orthorhombic germanium(II) selenide, Se-site Bi (Bi$_{Se}$) by DD-RSH-CAM (remark: this charge state isn't settled) → closest bismuth–germanium distance, charge state +2 2.78 Å, Bi displacement from the ideal lattice site, charge state +2 0.65 Å
Ge(100)-(2×1), with one H on each dimer atom, after replacing 3.1 H per nm² by Br, reaction H(surface) + 1/2 Br2(g) → Br(surface) + 1/2 H2(g), 1.28 nm² cell by rev-vdW-DF2//r2SCAN+rVV10 (remark: r2SCAN+rVV10 missed its lab check on metals) → average reaction energy from zero to this coverage -1.33 eV
reaction Mo(CH2CHCH2)Cp(CO)2* + H* → Mo(CH2CHCH2)(CO)2* + CpH* on Mo(321) by harmonic transition-state theory on rev-vdW-DF2 (remark: this method missed its lab check on barriers; an adsorbate's ring lies on the surface, and has nearly left its metal; the barrier may be far too high, as the path may not begin at the reactant's lowest pose; only an estimate, as no saddle converged) → base-10 logarithm of the per-site forward rate constant in s⁻¹ at 200 °C and unit coverages 0.8, base-10 logarithm of the per-site forward rate constant in s⁻¹ at 300 °C and unit coverages 3.0, base-10 logarithm of the per-site forward rate constant in s⁻¹ at 400 °C and unit coverages 4.5
clean monoclinic HfO$_2$($\bar{1}$11), ordered monolayer of the carboxylic acid C12H25NO2 (R-COOH → RCOO* + H*, R = 11-aminoundecyl, H* on a surface anion) by r2SCAN+rVV10 on rev-vdW-DF2 geometries (remark: this kind of calculation missed its lab check) → more stable of the coverages 2.29 and 4.58 by energy per molecule 2.29 molecules/nm²
AlCl3 on Al/Ni-terminated NiAl(110) with 3.0 Me-amd nm⁻² preadsorbed, 1.64 nm² cell, Me-amd: N,N'-dimethylacetamidinate by rev-vdW-DF2 (remark: this method missed its lab check on clean surfaces) → adsorbate binding energy (negative = attractive) -0.89 eV
In-Ga-Zn oxide (amorphous, 1:3:6 metal atomic ratio), O atom (bonded to 1 Ga and 3 Zn at 1.97 to 2.05 Å), pristine structure from quench run 7 by r2SCAN with semicore states (remark: such values missed their lab check; a learned potential made the glass) → ¹⁷O quadrupolar coupling constant C_Q -2.18 MHz
diffusion of the interstitial Cu along the Σ13 (31-40) twin boundary in WC-type TaN by GGA-PBEsol (remark: not checked against measurements) → activation energy for migration along [0001] 2.34 eV, activation energy for migration along [5$\bar{7}$20] 8.04 eV
gallium monoarsenide, B–vacancy complex (B$_{Ga}$–V$_{Ga}$), charge 0, spin 3/2, about Cs symmetry, nucleus: As with 4 Ga at 2.45 to 2.47 Å, 7.27 Å from the atom with the most spin, mean of 2 alike by r2SCAN on HSE06 geometries (remark: the ground state is unsure) → net spin within the atom's Voronoi cell 0.043 electrons
clean α-Al$_2$O$_3$(0001) surface, band of the Hf-Cl stretch of Cl bonded to Hf (mixed with the motion of the slab's own bonds; 2 modes per cell) at the reacting site before the step HfCl3* → HfCl2* + Cl* (earlier: HfCl4 dissociates at its bond to Cl), in-plane cell area of 1.4 nm² by rev-vdW-DF2 (remark: not checked against measurements; other bonds also changed, which the equation doesn't show; less sure, as it couples to atoms that were held) → infrared intensity per cell for polarization perpendicular to the surface 26 km/mol
a-GeS$_2$, one CH4 molecule, lowest-energy site in one cell, centered 2.98 Å from the nearest atom of the pristine glass, shortest contact H–S 2.77 Å by rev-vdW-DF2 on r2SCAN+rVV10 geometries (remark: not checked against measurements; a learned potential made the glass) → solution energy (relative to the free gas, negative if bound) -0.09 eV
amorphous Ga-Zn-O with Ga:Zn = 1:5, Zn atom (bonded to 4 O at 1.96 to 2.02 Å), pristine structure from quench run 4 by LAK on r2SCAN geometries (remark: such values missed their lab check; a learned potential made the glass; the sign means little, as η is near 1) → zinc-67 quadrupolar coupling C_Q 5.8 MHz
a-InGaZnO$_4$ (6.9 OH/nm²), band of the O-H stretch of weakly hydrogen-bonded OH bonded to Ga (one mode per cell) at the reacting site before the step O-H* + AlMe3 → O-AlMe2* + CH4, in-plane cell area of 1.2 nm² by rev-vdW-DF2 (remark: such values missed their lab check in r2SCAN+rVV10; one small patch, and a learned potential made the glass) → harmonic vibrational frequency 3661 cm-1
Ag-for-Ru substitution in amorphous Ru$_{50}$Ti$_{50}$, site average by PBEsol on r2SCAN geometries (remark: not checked against measurements; a learned potential made the glass) → substitutional energy with respect to bulk silver and bulk ruthenium 1.01 eV
Hf(N(CH$_3$)$_2$)4(NH$_2$)* ⟶ Hf(N(CH$_3$)$_2$)4* + NH$_2$* at the Hf/N-terminated HfN(100) surface by rev-vdW-DF2 → hafnium-nitrogen distance in the activated complex (bond being broken) 3.63 Å, transition-state imaginary-mode wavenumber with immobile slab atoms, sign dropped 11 cm-1, transition-state net Bader charge of the adsorbate -1.22 e, ΔE$_{ZPE}$‡ for the forward reaction -0.04 eV
In-Ga-Zn oxide (amorphous, 1:1:2 metal atomic ratio), O atom (neighbours Zn at 1.96 Å (which has 4 O), Ga at 2.03 Å (5 O), In at 2.11 Å (6 O), In at 2.29 Å (5 O); 2.42 Å from the defect) at interstitial H (charge -1; as H on metal; nearest metals Ga at 1.7 Å, Zn at 2.2 Å, In at 2.2 Å, Zn at 2.8 Å and In at 3.1 Å) by LAK on r2SCAN geometries (remark: such values missed their lab check; a learned potential made the glass; usually not the lowest form at this charge; the sign means little, as η is near 1) → ¹⁷O quadrupolar coupling constant C_Q 1.28 MHz, η$_Q$ 0.78
gas-phase dissociative ionization e⁻ + IrCp(CO) → Ir(CO) + Cp⁺ + 2 e⁻ by CCSD(T)//ωB97X-D3(BJ) (remark: not checked against measurements; a ground state's spin is unsure) → thermochemical onset at 0 K 11.58 eV